Calculated properties

We ran B2GP-PLYP-D3(BJ)//ωB97X-D3(BJ) on the gas-phase ion-pair formation e⁻ + SbHMe → SbH⁻ + CH3⁺ + e⁻ (remark: not checked against measurements) and found that its reaction threshold energy from thermochemistry at 0 K is 10.75 eV.
When ThCr2Si2-type Ru2BaAs2 (r2SCAN structure) is calculated with r2SCAN + Boltzmann transport with a constant mean free path (remark: this method missed its lab check), the apparent carrier concentration from the magnitude of the mean Hall coefficient at 295 K is 2.24 ×10²² cm⁻³ and the μ_H/λ at 295 K (mean free path λ in nm) is 1.03 cm²/Vs.
When gaseous SnMe3(NC4H8) (name: trimethyl(pyrrolidino)tin) is calculated with ωB97X-D3(BJ), the net atomic charge of tin in the Hirshfeld scheme is 0.56 e, the least positive methyl ligand charge (Hirshfeld) is -0.13 e, the most positive Hirshfeld charge of an individual coordinated methyl group is -0.11 e and the Hirshfeld charge on the pyrrolidino ligand is -0.20 e.
We ran rev-vdW-DF2 on one vanadium atom on an unsupported 1H-phase TaS2 monolayer with one sulfur vacancy on the upper side (at the transition state for passing through) and found that its deformation energy of the sheet is 3.94 eV.
We ran transition-state theory on HSE06-D3(BJ)//r2SCAN+rVV10 on the reaction H(g) + H* → H2(g) (abstraction by a radical) at a surface N adatom on H-covered 2×2 InN(0001) with adsorbed N adatoms (1.30 nm² cell) (remark: r2SCAN+rVV10 missed its lab check on barriers) and found that its base-10 logarithm of the per-site rate (s⁻¹, per free site) of barrier crossing from the gas at 1 Torr and 400 °C is 3.1, its base-10 logarithm of the per-site rate (s⁻¹, per free site) of barrier crossing from the gas at 1 Torr and 550 °C is 3.6 and its base-10 logarithm of the per-site rate (s⁻¹, per free site) of barrier crossing from the gas at 1 Torr and 700 °C is 3.9.
When a nitrogen interstitial defect in m-hafnium dioxide (net spin 0 μB at charge -1 and 1 μB at charge -2) is calculated with HISS (remark: a lower electronic state was found; one charge is never the lowest (negative U); one vibration describes it poorly; the host also self-traps holes; such values missed their lab check), the free-to-bound emission linewidth at 0 K (hole capture in charge state -2) is 0.58 eV.
We ran r2SCAN+rVV10 on F-covered Mo(100) at a coverage of 5.1 F atoms/nm², starting from the clean surface (0.79 nm² cell) (remark: from a provisional projection; r2SCAN+rVV10's magnetism here may be an artefact) and found that its mean F-Mo ICOHP for added fluorine bonded to 2 Mo is -2.70 eV and its ⟨ICOBI⟩(F–Mo), added F, CN_Mo = 2 is 0.30.
We ran HSE06 ΔSCF on r2SCAN+rVV10 geometries on a surface O atom (bonded to 2 Si; 2.4 Å below the surface's top heavy atom; one of 7 alike) of α-quartz SiO2(0001) with 9.7 F per nm² (remark: its lab check passed, but had no case like this) and found that its O 1s CEBE (vs. vacuum, calibrated to one measured line) is 539.33 eV and its O 1s CLS relative to the substrate component is 0.33 eV.
We ran HSE06 on r2SCAN geometries on Si-site-doped SiGe (F-43m) with 8.7×10²⁰ Bi atoms per cm³ (3.7% of that sublattice) (ordered alloy, periodic array of neutral dopants, at the undoped r2SCAN lattice, no spin-orbit coupling) (remark: not checked against measurements) and found that its Fermi level referenced to the CBM in the charged, jellium-compensated undoped cell with as many conduction electrons is 0.269 eV.
When the reaction BH3(g) → BH2* + H* (dissociative adsorption; BH2 goes to the Sn atom and H to the Si atom) at the two atoms of one dimer (bare Si and bare Sn) on clean Si(001)-2x1 (2.36 nm² cell) is calculated with rev-vdW-DF2//r2SCAN+rVV10 (remark: r2SCAN+rVV10 missed its lab check on barriers), the energy barrier measured from the adsorbed state is 0.26 eV, the E_TS relative to separated reactants is -1.21 eV and the activation energy for the back reaction is 0.24 eV.
We ran ωB97X-D3(BJ) on gaseous SiMe(NMe2)2 (name: bis(dimethylamido)(methyl)silicon) and found that its zero-point energy is 5.535 eV.
When the capture of a free electron by vapor-phase PH2(NCO) with dissociation to PH2⁻ + NCO is calculated with CCSD(T)//ωB97X-D3(BJ) (remark: not checked against measurements), the reaction threshold energy from thermochemistry at 0 K is 2.32 eV.